compound & space group & system & method & result \\
\hline
PdTlAs & P4/nmm & (001) surface, sites: 1 & RPA, on RPBE's structures & adsorption energy of O in the RPA 0.94 eV; adsorption energy of OH in the RPA 0.75 eV; adsorption energy of O less that of OH in the RPA 0.19 eV \\
Ga$_4$Pd$_6$Sr (0001) surface & P-6m2, hexagonal & sites: 1 & RPA, on RPBE's structures & adsorption energy of O in the RPA -0.85 eV; adsorption energy of CO in the RPA -0.94 eV; adsorption energy of O less that of CO in the RPA 0.09 eV \\
Pr₂Rh₃Ge (112̄3) surface & No. 166 & - & RPA, on RPBE's structures & adsorption energy of O in the RPA -2.02 eV \\
Rh$_4$SbZn$_3$ (112) surface & I4/mmm, tetragonal & sites: 1 & RPA, on RPBE's structures & adsorption energy of O in the RPA 0.68 eV; adsorption energy of CO in the RPA -1.63 eV; adsorption energy of O less that of CO in the RPA 2.31 eV \\
chalcopyrite ZnSiAs2 & I-42d & (110) surface, sites: 1 & the study of adsorption in the RPA (on RPBE's orbitals and r²SCAN+rVV10's structures) & adsorption energy of O in the RPA 0.08 eV; adsorption energy of S in the RPA -0.30 eV; adsorption energy of O less that of S in the RPA 0.38 eV \\
pyrite-type As$_2$Pd (100) surface & - & sites: 1 & RPA, on RPBE's structures & adsorption energy of O in the RPA 1.27 eV; adsorption energy of CO in the RPA -0.15 eV; adsorption energy of O less that of CO in the RPA 1.42 eV \\
BiFePd$_6$ (111) surface & Fm-3m, cubic & sites: 1 & RPA, on RPBE's structures & adsorption energy of O in the RPA 0.44 eV; adsorption energy of CO in the RPA -0.95 eV; adsorption energy of O less that of CO in the RPA 1.39 eV \\
Ga$_3$RuZr$_2$ (0001) surface & P6$_3$/mmc, hexagonal & sites: 1 & RPA, on RPBE's structures & adsorption energy of O in the RPA -2.59 eV \\